LaScIn (P4/nmm)
functional: DFT (r2SCAN)
CIELAB lightness L*: 76
redness (a*): 6
b*: 1
C* (CIELAB color): 6

barium oxychloride (P6_3mc)
functional: r2SCAN+rVV10
Ba 5p PDOS per atom integrated over occupied states: 6.0
occupied Ba 5p band center relative to the valence band maximum: -10.84 eV
O 2p PDOS per atom integrated over occupied states: 5.5
occupied O 2p band center relative to the valence band maximum: -0.14 eV
Cl 3p PDOS per atom integrated over occupied states: 5.8
occupied Cl 3p band center relative to the valence band maximum: -1.97 eV